Relaxed structures from a DFT study of Ge on Ga's site at the perfect basal screw dislocation in GaN (P63mc)

They can include metastable forms and reference structures, such as a clean host or a free molecule. Learned potentials proposed many of the starting structures, and made any amorphous part.

The defect in the dipole's cell (Ga287GeN288, charge +1), relaxed in r2SCAN:
576
Lattice="16.6421 -15.5336 1.5917 16.5744 15.5336 -1.592 0 0 12.7345" pbc="T T T"
N 23.264 7.443 -0.687
Ga 10.355 8.083 -0.627
N 12.207 7.448 -0.475
Ga 21.435 8.094 -0.517
N 21.433 10.044 -0.495
Ga 12.202 10.676 -0.487
N 21.43 4.877 -0.406
Ga 12.213 5.494 -0.416
N 17.674 7.476 -0.405
Ge 15.898 8.089 -0.399
N 15.9 9.974 -0.402
Ga 17.759 10.682 -0.397
N 15.905 4.86 -0.312
Ga 17.737 5.482 -0.32
N 17.727 12.618 -0.323
Ga 15.896 13.274 -0.296
N 12.204 2.267 -0.182
Ga 21.406 2.923 -0.246
N 17.725 2.277 -0.136
Ga 15.892 2.897 -0.144
N 15.928 -0.314 0.137
Ga 17.758 0.324 0.113
N 21.447 -0.318 0.203
Ga 12.239 0.315 0.181
N 3.859 2.274 0.208
Ga 29.744 2.914 0.196
N 17.769 -2.9 0.324
Ga 15.929 -2.268 0.299
Ga 23.255 0.349 0.276
N 12.245 -2.917 0.39
Ga 21.463 -2.271 0.419
N 10.428 -0.323 0.377
N 26.002 2.247 0.351
Ga 10.412 -2.269 0.532
N 23.3 -2.893 0.629
Ga 7.606 2.903 0.561
N 7.613 4.853 0.611
Ga 26.054 5.49 0.629
N 10.403 -5.499 0.653
Ga 23.308 -4.848 0.655
N 27.014 -5.5 0.94
Ga 6.704 -4.847 0.938
Ga 24.203 8.085 0.883
N 6.688 -2.894 0.964
Ga 24.22 2.902 1.032
N 24.222 4.853 0.982
Ga 9.44 5.487 0.966
N 9.433 7.441 0.952
Ga 27.018 -2.266 1.061
N 15.006 7.472 1.139
N 20.485 7.459 1.082
Ga 13.113 8.095 1.118
N 13.139 10.034 1.108
Ga 20.511 10.683 1.114
N 28.855 -2.918 1.204
Ga 4.855 -2.268 1.175
N 27.04 -0.324 1.216
N 9.391 2.249 1.244
N 13.151 4.867 1.199
Ga 20.506 5.507 1.187
Ga 18.666 8.102 1.198
N 18.661 10.043 1.187
Ga 14.963 10.677 1.212
Ga 6.643 0.351 1.319
N 18.662 4.878 1.273
Ga 14.983 5.478 1.264
N 14.978 12.613 1.274
Ga 18.659 13.27 1.279
N 4.836 -0.32 1.391
Ga 28.849 0.319 1.413
N 20.469 2.277 1.385
Ga 13.132 2.908 1.401
Ga 18.648 2.917 1.435
N 32.536 -0.32 1.457
Ga 1.148 0.333 1.482
N 14.967 2.273 1.463
N 15.003 -13.263 1.725
N 18.686 -0.314 1.73
Ga 14.999 0.318 1.712
Ga 20.512 0.338 1.747
Ga 18.679 -12.609 1.752
N 13.175 -0.322 1.787
N 28.814 2.261 1.778
Ga 4.793 2.927 1.841
N 18.697 -10.661 1.912
Ga 15.016 -10.029 1.921
N 15.008 -2.907 1.907
Ga 18.693 -2.267 1.908
Ga 26.987 2.908 1.945
N 13.181 -10.674 1.987
Ga 20.534 -10.02 1.999
N 15.009 -8.079 1.993
Ga 18.695 -7.437 2.009
N 18.698 -5.487 1.999
Ga 15.009 -4.858 1.993
N 20.531 -2.901 2.011
Ga 13.169 -2.273 1.955
N 24.298 -0.312 2.02
Ga 9.443 0.317 1.96
N 6.588 2.242 2.025
N 20.535 -8.072 2.095
Ga 13.169 -7.446 2.061
N 13.171 -5.498 2.075
Ga 20.538 -4.854 2.072
N 9.463 -8.091 2.233
N 9.461 -2.906 2.165
Ga 24.248 -2.256 2.232
N 26.997 4.85 2.18
Ga 6.661 5.489 2.193
Ga 24.233 -7.448 2.302
N 24.244 -5.494 2.269
Ga 9.473 -4.857 2.258
N 7.632 -5.494 2.508
Ga 26.077 -4.855 2.52
Ga 7.64 -2.256 2.546
N 23.263 7.443 2.494
N 26.073 -2.907 2.612
N 10.39 4.851 2.597
Ga 23.274 5.487 2.584
Ga 10.365 8.082 2.557
N 12.221 7.449 2.703
Ga 21.431 8.09 2.666
N 21.433 10.042 2.688
Ga 12.205 10.672 2.701
N 3.918 -2.903 2.765
Ga 29.777 -2.269 2.822
N 7.686 -0.312 2.758
Ga 26.054 0.32 2.817
N 23.199 2.242 2.752
Ga 10.374 2.905 2.834
N 21.429 4.877 2.777
Ga 12.217 5.495 2.77
N 17.737 7.456 2.777
Ga 15.913 8.099 2.8
N 15.901 10.039 2.782
Ga 17.742 10.688 2.792
Ga 21.406 2.924 2.938
N 15.904 4.872 2.868
Ga 17.744 5.503 2.865
N 17.734 12.63 2.861
Ga 15.897 13.269 2.889
N 2.076 -0.318 3.047
N 29.787 -0.325 2.989
Ga 3.901 0.341 3.032
N 12.203 2.264 3
N 17.723 2.278 3.047
Ga 15.892 2.911 3.04
Ga 31.608 0.327 3.067
N 17.757 -13.259 3.322
Ga 15.926 -12.615 3.332
N 15.928 -0.316 3.32
Ga 17.757 0.326 3.297
N 21.448 -0.319 3.387
Ga 12.239 0.315 3.364
N 3.859 2.274 3.392
Ga 29.744 2.915 3.379
N 15.938 -10.668 3.499
Ga 17.774 -10.023 3.51
N 17.769 -2.901 3.507
Ga 15.93 -2.269 3.483
Ga 23.255 0.349 3.46
N 26.002 2.248 3.534
N 21.463 -10.657 3.592
Ga 12.254 -10.033 3.603
N 17.772 -8.074 3.593
Ga 15.931 -7.441 3.584
N 15.934 -5.491 3.587
Ga 17.773 -4.853 3.582
N 12.245 -2.917 3.573
Ga 21.463 -2.271 3.603
N 10.428 -0.324 3.561
N 12.239 -8.083 3.66
Ga 21.465 -7.441 3.702
N 21.471 -5.489 3.68
Ga 12.244 -4.865 3.672
Ga 10.412 -2.27 3.716
Ga 7.607 2.903 3.745
Ga 10.399 -7.45 3.811
N 10.403 -5.499 3.837
Ga 23.308 -4.848 3.839
N 23.3 -2.893 3.813
N 7.613 4.853 3.795
Ga 26.053 5.49 3.812
N 23.304 -8.09 3.873
N 27.015 -5.501 4.123
Ga 6.702 -4.848 4.122
N 6.688 -2.894 4.148
Ga 9.441 5.487 4.149
N 9.437 7.441 4.134
Ga 24.201 8.085 4.066
Ga 27.02 -2.266 4.245
Ga 24.22 2.902 4.215
N 24.221 4.853 4.166
N 20.499 7.46 4.273
Ga 13.132 8.089 4.311
N 13.139 10.035 4.294
Ga 20.507 10.681 4.298
N 28.857 -2.919 4.387
Ga 4.854 -2.269 4.359
N 27.04 -0.324 4.399
N 9.391 2.248 4.427
N 13.147 4.859 4.383
Ga 20.504 5.51 4.372
N 14.975 7.452 4.367
Ga 18.666 8.095 4.367
N 18.662 10.043 4.37
Ga 14.972 10.679 4.381
Ga 6.643 0.351 4.502
N 18.664 4.872 4.458
Ga 14.978 5.497 4.451
N 14.975 12.623 4.462
Ga 18.66 13.271 4.463
N 4.836 -0.32 4.575
N 32.536 -0.32 4.64
Ga 28.849 0.319 4.597
N 14.968 2.273 4.645
N 20.47 2.275 4.569
Ga 13.133 2.908 4.584
Ga 18.648 2.918 4.618
Ga 1.148 0.331 4.665
N 15.002 -13.263 4.908
Ga 18.679 -12.609 4.937
N 18.686 -0.314 4.913
Ga 14.999 0.32 4.895
Ga 20.512 0.337 4.93
N 13.175 -0.322 4.971
N 28.813 2.262 4.961
Ga 4.793 2.927 5.024
N 18.698 -10.661 5.096
Ga 15.016 -10.029 5.105
N 15.008 -2.908 5.09
Ga 13.17 -2.273 5.138
Ga 18.693 -2.267 5.091
Ga 9.443 0.317 5.144
Ga 26.987 2.908 5.128
N 13.181 -10.674 5.171
Ga 20.534 -10.02 5.183
N 15.008 -8.079 5.176
Ga 13.168 -7.446 5.244
Ga 18.695 -7.437 5.192
N 18.698 -5.487 5.183
Ga 15.009 -4.858 5.177
N 20.531 -2.901 5.195
N 24.298 -0.312 5.203
N 6.588 2.242 5.209
N 20.535 -8.072 5.279
N 13.171 -5.498 5.259
Ga 20.539 -4.854 5.256
N 9.461 -2.906 5.349
N 9.462 -8.091 5.416
Ga 9.472 -4.857 5.441
Ga 24.249 -2.256 5.415
N 26.996 4.851 5.364
Ga 6.662 5.489 5.377
Ga 24.236 -7.449 5.485
N 24.245 -5.494 5.453
N 7.632 -5.494 5.691
Ga 26.079 -4.856 5.703
Ga 7.64 -2.256 5.729
N 23.267 7.443 5.68
Ga 10.365 8.083 5.742
N 26.074 -2.907 5.795
N 10.388 4.85 5.781
Ga 23.274 5.488 5.768
N 3.92 -2.903 5.949
N 7.686 -0.313 5.942
N 23.2 2.242 5.935
N 12.21 7.449 5.893
Ga 21.435 8.091 5.85
N 21.434 10.043 5.872
Ga 12.207 10.671 5.88
Ga 29.778 -2.268 6.007
Ga 26.055 0.32 6
Ga 10.375 2.905 6.017
N 21.43 4.876 5.961
Ga 12.216 5.496 5.951
Ga 17.741 5.504 6.044
N 17.735 7.456 5.96
Ga 15.898 8.09 5.969
N 15.9 10.038 5.966
Ga 17.74 10.683 5.971
N 17.734 12.63 6.045
Ga 21.406 2.924 6.121
N 15.904 4.866 6.054
Ga 15.897 13.27 6.071
N 2.076 -0.316 6.232
N 29.785 -0.323 6.173
Ga 3.901 0.341 6.216
N 12.203 2.262 6.184
N 17.724 2.276 6.231
Ga 15.892 2.912 6.222
Ga 31.608 0.325 6.251
N 17.757 -13.259 6.505
Ga 15.926 -12.615 6.516
N 15.928 -0.316 6.504
Ga 12.238 0.314 6.547
Ga 17.757 0.326 6.48
N 21.448 -0.319 6.57
Ga 23.255 0.349 6.643
N 3.859 2.275 6.576
Ga 29.744 2.914 6.563
N 15.938 -10.668 6.683
Ga 17.774 -10.023 6.694
N 17.769 -2.901 6.691
Ga 15.929 -2.269 6.666
N 10.428 -0.325 6.744
N 26.002 2.248 6.718
N 21.463 -10.656 6.776
Ga 12.254 -10.033 6.786
N 12.239 -8.083 6.843
N 17.772 -8.074 6.777
Ga 15.931 -7.441 6.768
N 15.934 -5.491 6.77
Ga 17.773 -4.853 6.766
N 12.245 -2.917 6.757
Ga 21.463 -2.272 6.786
Ga 21.466 -7.441 6.885
N 21.471 -5.489 6.864
Ga 12.244 -4.865 6.856
Ga 10.412 -2.27 6.899
Ga 7.607 2.903 6.929
Ga 10.398 -7.45 6.995
N 10.403 -5.499 7.02
Ga 23.309 -4.848 7.022
N 23.301 -2.893 6.996
N 7.613 4.853 6.979
Ga 26.053 5.49 6.996
N 23.306 -8.09 7.056
N 27.014 -5.5 7.308
Ga 6.702 -4.848 7.305
N 6.689 -2.894 7.332
Ga 9.441 5.488 7.332
N 9.436 7.442 7.321
Ga 24.202 8.085 7.251
Ga 27.021 -2.267 7.429
Ga 24.22 2.903 7.399
N 24.221 4.853 7.35
Ga 4.855 -2.269 7.542
N 20.499 7.46 7.458
Ga 13.132 8.089 7.491
Ga 18.666 8.095 7.538
N 13.139 10.034 7.478
Ga 20.507 10.681 7.479
N 28.856 -2.918 7.572
N 27.039 -0.324 7.583
N 9.391 2.248 7.611
N 13.146 4.859 7.566
N 18.664 4.872 7.642
Ga 14.978 5.497 7.63
Ga 20.504 5.51 7.554
N 14.975 7.451 7.571
N 18.663 10.044 7.554
Ga 14.973 10.679 7.554
N 14.976 12.623 7.648
Ga 18.66 13.272 7.643
Ga 6.643 0.35 7.686
N 4.836 -0.32 7.759
N 32.536 -0.318 7.825
Ga 1.148 0.332 7.849
Ga 28.849 0.32 7.78
N 14.968 2.273 7.829
N 20.47 2.275 7.752
Ga 13.133 2.908 7.765
Ga 18.649 2.918 7.799
N 15.002 -13.263 8.092
Ga 18.679 -12.61 8.12
N 18.686 -0.314 8.097
Ga 14.999 0.32 8.077
Ga 20.512 0.337 8.113
N 28.814 2.263 8.145
N 13.175 -0.321 8.155
Ga 4.793 2.927 8.208
N 18.698 -10.661 8.279
Ga 15.016 -10.029 8.288
N 15.008 -2.907 8.274
Ga 13.17 -2.273 8.322
Ga 18.693 -2.267 8.275
Ga 9.443 0.317 8.327
Ga 26.987 2.908 8.312
N 13.181 -10.674 8.354
Ga 20.534 -10.02 8.366
N 15.008 -8.079 8.36
Ga 13.168 -7.446 8.428
Ga 18.695 -7.437 8.376
N 13.171 -5.498 8.442
N 18.698 -5.487 8.366
Ga 15.009 -4.858 8.36
Ga 20.539 -4.854 8.439
N 20.531 -2.901 8.378
N 24.297 -0.312 8.387
N 6.588 2.242 8.393
N 20.535 -8.072 8.462
N 9.461 -2.906 8.533
N 26.997 4.851 8.548
N 9.463 -8.091 8.601
N 24.244 -5.494 8.637
Ga 9.472 -4.857 8.625
Ga 24.249 -2.256 8.599
Ga 6.661 5.489 8.56
Ga 24.236 -7.448 8.67
N 7.632 -5.494 8.875
Ga 26.079 -4.856 8.886
Ga 7.64 -2.256 8.913
N 23.265 7.443 8.866
Ga 10.365 8.082 8.926
N 26.074 -2.907 8.979
N 10.389 4.851 8.965
Ga 23.274 5.488 8.952
Ga 21.432 8.091 9.034
N 3.92 -2.902 9.133
N 7.686 -0.313 9.126
N 23.2 2.242 9.119
N 21.428 4.878 9.146
Ga 12.216 5.494 9.132
N 12.22 7.448 9.083
N 17.737 7.456 9.143
Ga 15.912 8.099 9.138
N 21.433 10.043 9.056
Ga 12.205 10.672 9.059
Ga 17.743 10.688 9.149
Ga 29.778 -2.269 9.19
Ga 26.055 0.32 9.184
Ga 10.374 2.905 9.201
N 15.903 4.872 9.241
Ga 17.743 5.503 9.224
N 15.901 10.039 9.151
N 17.734 12.63 9.229
Ga 21.406 2.924 9.304
Ga 15.897 13.268 9.254
N 2.076 -0.316 9.416
N 29.785 -0.323 9.357
Ga 3.901 0.341 9.399
Ga 31.608 0.324 9.434
N 12.203 2.265 9.369
N 17.724 2.279 9.415
Ga 15.892 2.91 9.404
N 17.757 -13.258 9.689
Ga 15.926 -12.616 9.699
N 15.928 -0.315 9.687
Ga 12.238 0.315 9.731
Ga 17.757 0.327 9.663
Ga 29.744 2.914 9.747
Ga 15.93 -2.269 9.849
N 21.447 -0.318 9.754
Ga 23.255 0.349 9.827
N 3.859 2.275 9.759
N 15.938 -10.668 9.867
Ga 17.774 -10.023 9.877
Ga 17.773 -4.853 9.949
N 12.245 -2.917 9.94
N 17.769 -2.901 9.875
N 10.428 -0.324 9.928
N 26.002 2.247 9.902
N 21.463 -10.656 9.96
Ga 12.254 -10.033 9.97
N 12.24 -8.083 10.027
N 17.772 -8.074 9.96
Ga 15.931 -7.441 9.951
N 15.934 -5.491 9.954
N 21.471 -5.488 10.048
Ga 12.244 -4.865 10.039
Ga 21.463 -2.271 9.97
Ga 21.465 -7.441 10.069
Ga 10.412 -2.269 10.083
Ga 7.606 2.903 10.112
N 23.304 -8.09 10.239
Ga 10.4 -7.45 10.179
N 10.403 -5.499 10.204
Ga 23.308 -4.848 10.206
N 23.3 -2.893 10.18
N 7.612 4.853 10.162
Ga 26.054 5.49 10.18
Ga 24.203 8.086 10.434
N 27.015 -5.501 10.492
Ga 6.702 -4.848 10.489
N 6.688 -2.894 10.516
N 24.221 4.853 10.534
Ga 9.44 5.488 10.515
N 9.433 7.441 10.502
Ga 27.021 -2.267 10.612
Ga 24.22 2.902 10.582
N 20.488 7.461 10.648
Ga 4.854 -2.269 10.725
Ga 20.506 5.509 10.739
Ga 13.116 8.094 10.681
Ga 18.666 8.104 10.709
N 13.139 10.032 10.663
N 18.661 10.044 10.737
Ga 14.964 10.677 10.724
Ga 20.511 10.683 10.663
N 28.857 -2.92 10.756
N 27.04 -0.325 10.767
N 9.391 2.248 10.795
N 13.15 4.867 10.751
N 18.661 4.881 10.83
Ga 14.983 5.475 10.821
N 15.009 7.47 10.799
N 14.979 12.61 10.836
Ga 18.659 13.27 10.828
N 4.836 -0.32 10.943
Ga 6.643 0.35 10.87
N 20.469 2.277 10.936
Ga 13.132 2.907 10.95
N 32.535 -0.321 11.01
Ga 1.148 0.33 11.033
Ga 28.849 0.319 10.964
N 14.967 2.273 11.011
Ga 18.649 2.918 10.984
N 15.003 -13.264 11.276
Ga 18.679 -12.61 11.304
N 13.174 -0.321 11.338
N 18.686 -0.314 11.281
Ga 14.998 0.317 11.26
Ga 20.512 0.338 11.297
N 28.814 2.261 11.329
Ga 4.793 2.927 11.391
N 13.181 -10.674 11.538
N 18.697 -10.661 11.463
Ga 15.016 -10.029 11.472
Ga 20.533 -10.02 11.55
N 15.009 -8.079 11.544
N 18.698 -5.487 11.55
Ga 15.009 -4.858 11.544
N 15.008 -2.907 11.457
Ga 13.169 -2.273 11.505
Ga 18.693 -2.267 11.458
Ga 9.443 0.317 11.51
Ga 26.988 2.908 11.495
N 20.535 -8.072 11.646
Ga 13.169 -7.446 11.612
Ga 18.695 -7.437 11.559
N 13.171 -5.497 11.626
Ga 20.538 -4.854 11.623
N 20.531 -2.901 11.562
N 24.297 -0.312 11.571
N 6.588 2.242 11.576
N 9.462 -2.906 11.716
N 26.997 4.851 11.731
Ga 6.661 5.489 11.744
N 9.463 -8.091 11.785
N 24.244 -5.493 11.82
Ga 9.473 -4.856 11.809
Ga 24.248 -2.256 11.782
Ga 24.233 -7.448 11.852
N 7.633 -5.494 12.059
Ga 26.078 -4.855 12.069
Ga 7.64 -2.256 12.097
N 10.388 4.85 12.148
Ga 23.275 5.488 12.135
N 26.073 -2.907 12.162
N 3.919 -2.903 12.318
N 7.686 -0.312 12.309
N 23.2 2.242 12.303
Ga 29.778 -2.27 12.374
Ga 26.054 0.321 12.367
Ga 10.373 2.904 12.385
N 29.787 -0.326 12.54
N 2.075 -0.319 12.601
Ga 3.901 0.341 12.583
Ga 31.608 0.327 12.617
N 17.757 -13.26 12.873
Ga 15.926 -12.616 12.882
N 15.938 -10.668 13.05
N 21.463 -10.657 13.143
Ga 17.774 -10.023 13.061
N 17.772 -8.074 13.144
Ga 15.931 -7.441 13.135
N 15.934 -5.49 13.138
Ga 17.773 -4.853 13.133
Ga 12.254 -10.033 13.153
N 12.24 -8.083 13.211
N 21.471 -5.489 13.231
Ga 12.244 -4.865 13.223
Ga 21.465 -7.441 13.253
N 23.304 -8.09 13.423
Ga 10.4 -7.45 13.362
